At the PET-OMAD-S (machine-learned potential) level, monoclinic AgSnAsTe3 (P21/m) shows a K0 of 32 GPa.

At the PBEsol level, an iridium substitutional on niobium in a sheet of PdNb2Te6 (1 out of 6) (remark: doubtful) shows a work function Φ of 4.52 eV.